| Compound | Case | Method | Remark | Result |
|---|---|---|---|---|
| Si(111), with one CH3 on each top Si atom | etch step (*Si)3Si(CH3) + H2O(g) → (*Si)2Si(CH3)(OH) + *SiH (H2O breaking the Si-Si back bond), 1.15 nm² cell | transition-state theory on r2SCAN+rVV10 | this method missed its lab check on barriers | log₁₀[r(1 Torr, 25 °C)/s⁻¹] for reaction from the gas phase (r per free site) -40.7; log₁₀[r(1 Torr, 250 °C)/s⁻¹] for reaction from the gas phase (r per free site) -22.4; log₁₀[r(1 Torr, 600 °C)/s⁻¹] for reaction from the gas phase (r per free site) -12.6; common logarithm of the rate coefficient in s⁻¹ for crossing the barrier from the adsorbed state at 25 °C -34.4 |
| low-cristobalite SiO$_{2}$(101) with 4.9 single silanol groups per square nanometre | reaction O-Hf(C5H5)(NMe2)2* + HCOOH → O-Hf(C5H5)(NMe2)(O2CH)* + HNMe2 (co-reactant's ligand exchange; following O-H* + HfCp(NMe2)3 → O-Hf(C5H5)(NMe2)2* + HNMe2; the grafted Hf is bonded to one O of the surface), cell cross-section 1.63 nm² parallel to the surface | transition-state theory on ωB97M-V//r2SCAN+rVV10 | r2SCAN+rVV10 missed its lab check on barriers | log10 of the gas-surface reaction rate in s⁻¹ per free site at a reactant gas pressure of 1 Torr and 200 °C 4.3; log10 of the gas-surface reaction rate in s⁻¹ per free site at a reactant gas pressure of 1 Torr and 300 °C 3.7; log10 of the gas-surface reaction rate in s⁻¹ per free site at a reactant gas pressure of 1 Torr and 400 °C 3.4; log10 of the rate coefficient in s⁻¹ for crossing the barrier out of the adsorbed state at 100 °C 11.3; log10 of the rate coefficient in s⁻¹ for crossing the barrier out of the adsorbed state at 200 °C 11.4; log10 of the rate coefficient in s⁻¹ for crossing the barrier out of the adsorbed state at 300 °C 11.5 |
| H-covered 4H-SiC(000-1) | reaction AlCH3(g) + H* → AlH(CH3)* (insertion in a surface bond) at a surface C atom, 0.98 nm² cell | transition-state theory on ωB97M-V//r2SCAN+rVV10 | not checked against measurements | log10 of the gas-surface reaction rate in s⁻¹ per free site at a reactant gas pressure of 1 Torr and 1100 °C -3.4; log10 of the gas-surface reaction rate in s⁻¹ per free site at a reactant gas pressure of 1 Torr and 1350 °C -2.3; log10 of the gas-surface reaction rate in s⁻¹ per free site at a reactant gas pressure of 1 Torr and 1600 °C -1.4 |
| otherwise H-saturated Si(110) | reaction SiH2Cl2(g) → SiHCl2* + H* (dissociative adsorption) at two bonded surface atoms (bare Ge and bare Ge), cell cross-section 1.25 nm² parallel to the surface | transition-state theory on rev-vdW-DF2//r2SCAN+rVV10 | r2SCAN+rVV10 missed its lab check on barriers | log10 of the gas-surface reaction rate in s⁻¹ per free site at a reactant gas pressure of 1 Torr and 400 °C -2.2; log10 of the gas-surface reaction rate in s⁻¹ per free site at a reactant gas pressure of 1 Torr and 600 °C -1.4; log10 of the gas-surface reaction rate in s⁻¹ per free site at a reactant gas pressure of 1 Torr and 800 °C -0.9; log10 of the gas-surface reaction rate in s⁻¹ per free site at a reactant gas pressure of 1 Torr and 1000 °C -0.5; log10 of the rate coefficient in s⁻¹ for crossing the barrier out of the adsorbed state at 400 °C 6.1; log10 of the rate coefficient in s⁻¹ for crossing the barrier out of the adsorbed state at 600 °C 7.3 |
| otherwise H-saturated Ge(110) | reaction H2S(g) → SH* + H* (dissociative adsorption) at two bonded surface atoms (bare Ge and bare Ge), cell cross-section 1.36 nm² parallel to the surface | transition-state theory on HSE06-D3(BJ)//r2SCAN+rVV10 with a ωB97M-V cluster correction | r2SCAN+rVV10 missed its lab check on barriers | log10 of the gas-surface reaction rate in s⁻¹ per free site at a reactant gas pressure of 1 Torr and 300 °C 2.2; log10 of the gas-surface reaction rate in s⁻¹ per free site at a reactant gas pressure of 1 Torr and 400 °C 2.2; log10 of the gas-surface reaction rate in s⁻¹ per free site at a reactant gas pressure of 1 Torr and 500 °C 2.2; log10 of the rate coefficient in s⁻¹ for crossing the barrier out of the adsorbed state at 300 °C 6.9; log10 of the rate coefficient in s⁻¹ for crossing the barrier out of the adsorbed state at 400 °C 7.7; log10 of the rate coefficient in s⁻¹ for crossing the barrier out of the adsorbed state at 500 °C 8.4 |
| hydroxylated monoclinic HfO2(-111), with 2.3 terminal OH and 2.3 bridging OH per nm² | reaction O-Hf(C5H5)(NMe2)2* + O3 → O-Hf(NMe2)2(C5H5O3)* (oxidant's insertion; following O-H* + HfCp(NMe2)3 → O-Hf(C5H5)(NMe2)2* + HNMe2; the grafted Hf is bonded to two O of the surface), 1.31 nm² cell | transition-state theory on rev-vdW-DF2//r2SCAN+rVV10 | not checked against measurements; a barrierless path may exist; one determinant describes ozone poorly | log10 of the gas-surface reaction rate in s⁻¹ per free site at a reactant gas pressure of 1 Torr and 100 °C 1.1; log10 of the gas-surface reaction rate in s⁻¹ per free site at a reactant gas pressure of 1 Torr and 200 °C 1.2; log10 of the gas-surface reaction rate in s⁻¹ per free site at a reactant gas pressure of 1 Torr and 300 °C 1.3; log10 of the gas-surface reaction rate in s⁻¹ per free site at a reactant gas pressure of 1 Torr and 400 °C 1.4; log10 of the rate coefficient in s⁻¹ for crossing the barrier out of the adsorbed state at 100 °C 8.2; log10 of the rate coefficient in s⁻¹ for crossing the barrier out of the adsorbed state at 200 °C 8.9 |
| pristine (0001) facet of β-phase Si$_{3}$N$_{4}$ | etch step CF3I(g) → CF2 (on 1 N) + F (on 1 Si) + I (on 1 Si) (CF3I breaking its C-I bond), computational cell spanning 1.50 nm² in the surface plane | transition-state theory on HSE06-D3(BJ)//r2SCAN+rVV10 | not checked against measurements; the surface is metastable, as it has a lower form | log₁₀[r(1 Torr, 600 °C)/s⁻¹] for reaction from the gas phase (r per free site) -1.2; common logarithm of the rate coefficient in s⁻¹ for crossing the barrier from the adsorbed state at 25 °C -16.1; common logarithm of the rate coefficient in s⁻¹ for crossing the barrier from the adsorbed state at 250 °C -3.6; common logarithm of the rate coefficient in s⁻¹ for crossing the barrier from the adsorbed state at 600 °C 3.1 |
| clean (110) facet of rutile-structured TiO$_{2}$ | etch step COF2(g) → COF (on 1 O) + F (on 1 Ti) (COF2 breaking its C-F bond), simulation cell with a 1.15 nm² cross-section parallel to the surface | transition-state theory on rev-vdW-DF2//r2SCAN+rVV10 | not checked against measurements; sensitive to the slab's thickness | log10 of the rate of passing over the activation barrier in s⁻¹ per available site, gas reactant at 1 Torr, 25 °C -1.9; log10 of the rate of passing over the activation barrier in s⁻¹ per available site, gas reactant at 1 Torr, 250 °C -0.7; log10 of the rate of passing over the activation barrier in s⁻¹ per available site, gas reactant at 1 Torr, 600 °C 0.2; log10 of the unimolecular rate constant in s⁻¹ at 25 °C, adsorbed state to transition state 0.8; log10 of the unimolecular rate constant in s⁻¹ at 250 °C, adsorbed state to transition state 5.6; log10 of the unimolecular rate constant in s⁻¹ at 600 °C, adsorbed state to transition state 8.2 |
| hydroxyl-covered α-Al$_{2}$O$_{3}$(0001) surface bearing 15.3 bridging OH groups nm⁻² | reaction O-AlMe2* + H2O → O-AlMe(OH)* + CH4 (co-reactant's ligand exchange; following O-H* + AlMe3 → O-AlMe2* + CH4; the grafted Al is bonded to one O and one OH of the surface), cell cross-section 1.37 nm² parallel to the surface | transition-state theory on HSE06-D3(BJ)//r2SCAN+rVV10 | r2SCAN+rVV10 missed its lab check on barriers | log10 of the gas-surface reaction rate in s⁻¹ per free site at a reactant gas pressure of 1 Torr and 100 °C 2.3; log10 of the gas-surface reaction rate in s⁻¹ per free site at a reactant gas pressure of 1 Torr and 200 °C 2.1; log10 of the gas-surface reaction rate in s⁻¹ per free site at a reactant gas pressure of 1 Torr and 300 °C 2.0; log10 of the gas-surface reaction rate in s⁻¹ per free site at a reactant gas pressure of 1 Torr and 400 °C 2.0; log10 of the rate coefficient in s⁻¹ for crossing the barrier out of the adsorbed state at 100 °C 4.4; log10 of the rate coefficient in s⁻¹ for crossing the barrier out of the adsorbed state at 200 °C 5.9 |